{"compound": "reconstructed clean β-Si₃N₄(0001) surface after replacement of 2.7 N atoms per nm² with 3 Cl each", "system": "1.50 nm² cell", "method": "HSE06//r2SCAN+rVV10", "remark": "a rebuilt layer, which a real surface needn't reach", "vacuum level shift relative to the unmodified surface, referenced to the electrostatic potential deep in the slab [eV]": 0.15}
{"compound": "Ge(100) slab with N surface coverage of 1.6 atoms per square nanometre, built from the bare p(2×2) surface with buckled dimers", "system": "1.28 nm² cell", "method": "r2SCAN+rVV10", "remark": "a rebuilt layer, which a real surface needn't reach; this method missed its lab check on level shifts", "vacuum level shift relative to the unmodified surface, referenced to the electrostatic potential deep in the slab [eV]": -0.04}
{"compound": "initially bare wurtzite ZnO(101̄0) with 6.0 O per 100 Å² replaced by S", "system": "1.34 nm² cell", "method": "RPBE//r2SCAN+rVV10", "vacuum level shift relative to the unmodified surface, referenced to the electrostatic potential deep in the slab [eV]": 0.37}
{"compound": "HF-treated amorphous HfO₂ (bare before treatment, 7.5 HF/nm² adsorbed)", "system": "1.20 nm² cell", "method": "RPBE//r2SCAN+rVV10", "remark": "a rebuilt layer, which a real surface needn't reach; one patch of a glass that a learned potential made", "vacuum level shift relative to the unmodified surface, referenced to the electrostatic potential deep in the slab [eV]": 0.40}
{"compound": "HF-adsorbed bixbyite In₂O₃(111) (5.1 HF/nm², initially bare)", "system": "1.78 nm² cell", "method": "rev-vdW-DF2//r2SCAN+rVV10", "remark": "a rebuilt layer, which a real surface needn't reach", "vacuum level shift relative to the unmodified surface, referenced to the electrostatic potential deep in the slab [eV]": 0.07}
{"compound": "Si₀.₅Ge₀.₅(100)(2×1) with one Cl per dimer atom, after Cl-to-F exchange of 1.6 Cl/nm²", "system": "1.23 nm² cell", "method": "r2SCAN+rVV10", "remark": "one random arrangement of the alloy; this method missed its lab check on level shifts", "vacuum level shift relative to the unmodified surface, referenced to the electrostatic potential deep in the slab [eV]": 0.14}
{"compound": "hydroxylated rutile SnO2(110), with 4.7 terminal OH and 4.7 bridging OH per nm², after replacing 7.0 OH per nm² by F", "system": "1.29 nm² cell", "method": "r2SCAN+rVV10", "remark": "sensitive to the slab's thickness", "vacuum level shift relative to the unmodified surface, referenced to the electrostatic potential deep in the slab [eV]": 1.77}
{"compound": "hydroxylated (0001) surface of α-Al₂O₃, carrying 15.3 bridging OH per nm², with 1.5 HCl per nm² adsorbed", "system": "1.37 nm² cell", "method": "r2SCAN+rVV10", "vacuum level shift relative to the unmodified surface, referenced to the electrostatic potential deep in the slab [eV]": 1.93}
{"compound": "surface-hydroxylated m-ZrO₂(1̄11) having 4.5 bridging hydroxyls (OH) per nm² and then taking up 3.0 HF/nm²", "system": "1.33 nm² cell", "method": "HSE06//r2SCAN+rVV10", "remark": "a rebuilt layer, which a real surface needn't reach", "vacuum level shift relative to the unmodified surface, referenced to the electrostatic potential deep in the slab [eV]": 0.62}
{"compound": "Si(100)-(2×1) surface with every dimer terminated by one H per atom, loaded with 1.7 HCl/nm²", "system": "1.18 nm² cell", "method": "RPBE//r2SCAN+rVV10", "remark": "a rebuilt layer, which a real surface needn't reach; r2SCAN+rVV10 missed its lab check on level shifts", "vacuum level shift relative to the unmodified surface, referenced to the electrostatic potential deep in the slab [eV]": 0.36}
{"compound": "a rearranged form of hydroxylated hexagonal La2O3(0001), with OH, after replacing 0.8 OH per nm² by Cl", "system": "1.20 nm² cell", "method": "RPBE//r2SCAN+rVV10", "vacuum level shift relative to the unmodified surface, referenced to the electrostatic potential deep in the slab [eV]": 0.27}
{"compound": "GaN(0001) with 75% of the surface Ga atoms terminated by OH and 25% by H₂O, after adsorption of 1.9 HF/nm²", "system": "1.05 nm² cell", "method": "rev-vdW-DF2//r2SCAN+rVV10", "remark": "the polar slab has an unscreened field; the starting surface has a lower form", "vacuum level shift relative to the unmodified surface, referenced to the electrostatic potential deep in the slab [eV]": 0.48}
{"compound": "AlN(10-10), with one OH on each top Al and one H on each top N, after adsorbing 4.3 HCl per nm²", "system": "0.93 nm² cell", "method": "RPBE//r2SCAN+rVV10", "remark": "a rebuilt layer, which a real surface needn't reach; the starting surface has a lower form", "vacuum level shift relative to the unmodified surface, referenced to the electrostatic potential deep in the slab [eV]": 1.66}
{"compound": "initially pristine α-MoO₃(010) with HF adsorbed at 0.8 nm⁻²", "system": "1.29 nm² cell", "method": "RPBE//r2SCAN+rVV10", "remark": "the slab may be too thin", "vacuum level shift relative to the unmodified surface, referenced to the electrostatic potential deep in the slab [eV]": -0.02}
{"compound": "TiO₂(110) (rutile, initially clean) following 1:2 O-to-Cl exchange of 0.9 O/nm²", "system": "1.15 nm² cell", "method": "HSE06//r2SCAN+rVV10", "remark": "a rebuilt layer, which a real surface needn't reach; sensitive to the slab's thickness", "vacuum level shift relative to the unmodified surface, referenced to the electrostatic potential deep in the slab [eV]": 0.41}
{"compound": "rearranged form of bare β-Ga2O3(010), after replacing 7.3 O per nm² by S", "system": "1.37 nm² cell", "method": "HSE06//r2SCAN+rVV10", "remark": "a rebuilt layer, which a real surface needn't reach", "vacuum level shift relative to the unmodified surface, referenced to the electrostatic potential deep in the slab [eV]": -0.66}
{"compound": "OH-terminated a-InGaZnO₄ (rearranged) after substitution of Cl for 1.7 OH per nm²", "system": "1.16 nm² cell", "method": "r2SCAN+rVV10", "remark": "one patch of a glass that a learned potential made", "vacuum level shift relative to the unmodified surface, referenced to the electrostatic potential deep in the slab [eV]": 0.64}
{"compound": "hydroxylated α-quartz SiO₂(0001) (9.7 geminal silanols/nm²) after adsorption of 0.7 HCl/nm²", "system": "1.44 nm² cell", "method": "HSE06//r2SCAN+rVV10", "vacuum level shift relative to the unmodified surface, referenced to the electrostatic potential deep in the slab [eV]": 0.14}
{"compound": "originally adsorbate-free diamond(100) with rows of non-buckled dimers in 2×1 order, with 15.8 H nm⁻² added by adsorption", "system": "1.01 nm² cell", "method": "RPBE//r2SCAN+rVV10", "remark": "r2SCAN+rVV10 missed its lab check on level shifts; r2SCAN+rVV10's magnetism here may be an artefact", "vacuum level shift relative to the unmodified surface, referenced to the electrostatic potential deep in the slab [eV]": -2.60}
{"compound": "F adsorbed on clean InP(110), coverage 16.3 nm⁻²", "system": "1.47 nm² cell", "method": "rev-vdW-DF2//r2SCAN+rVV10", "remark": "a rebuilt layer, which a real surface needn't reach; r2SCAN+rVV10 missed its lab check on level shifts", "vacuum level shift relative to the unmodified surface, referenced to the electrostatic potential deep in the slab [eV]": 0.61}